unsupported 6-cation-layer HfO2 (100) slab cleaved from the antipolar Pbca phase, indexing cell 10.0 Å × 5.2 Å × 5.0 Å, H2O uptake of 1 per 26 Å² per side by r²SCAN+rVV10 (remark: not checked against measurements) → interlayer separation Δz between cation planes 1 and 2 (plane 1 at the surface, two-face average) 2.291 angstrom, interlayer separation Δz between cation planes 2 and 3 (plane 1 at the surface, two-face average) 2.690 angstrom, interlayer separation Δz between cation planes 3 and 4 (plane 1 at the surface, two-face average) 2.297 angstrom
a free-standing (100) film of 6 cation layers cut from antipolar orthorhombic (Pbca) ZrO2, indexed on a 10.1 × 5.3 × 5.1 Å cell, with 2 × (O added as a peroxide) on each face per 27 Å² cell by r²SCAN+rVV10 (remark: not checked against measurements) → interlayer separation Δz between cation planes 1 and 2 (plane 1 at the surface, two-face average) 2.364 angstrom, interlayer separation Δz between cation planes 2 and 3 (plane 1 at the surface, two-face average) 2.708 angstrom, interlayer separation Δz between cation planes 3 and 4 (plane 1 at the surface, two-face average) 2.330 angstrom
vacuum-separated Hf0.5Zr0.5O2 (-101) slab containing 8 cation layers and constructed from the monoclinic structure (space group P21/c), alternating Hf/Zr layers, coverage of 3 HCl per 35 Å² surface cell on each side by r²SCAN+rVV10 (remark: not checked against measurements) → interlayer separation Δz between cation planes 1 and 2 (plane 1 at the surface, two-face average) 2.056 angstrom, interlayer separation Δz between cation planes 2 and 3 (plane 1 at the surface, two-face average) 1.995 angstrom, interlayer separation Δz between cation planes 3 and 4 (plane 1 at the surface, two-face average) 1.982 angstrom, interlayer separation Δz between cation planes 4 and 5 (plane 1 at the surface, two-face average) 2.000 angstrom
free-standing rutile (P42/mnm) TiO2(101) slab with 6 cation layers, 2×1 supercell, 5 H2O adsorbed on each surface per 50 Å² cell by r²SCAN+rVV10 (remark: not checked against measurements; some molecules are loosely bound and turn easily; sensitive to the arrangement of H) → out-of-plane distance between metal-ion layers 1 and 2, numbered from the termination with the higher vacuum level 2.468 angstrom, out-of-plane distance between metal-ion layers 2 and 3, numbered from the termination with the higher vacuum level 2.497 angstrom, out-of-plane distance between metal-ion layers 3 and 4, numbered from the termination with the higher vacuum level 2.464 angstrom, out-of-plane distance between metal-ion layers 4 and 5, numbered from the termination with the higher vacuum level 2.516 angstrom, out-of-plane distance between metal-ion layers 5 and 6, numbered from the termination with the higher vacuum level 2.433 angstrom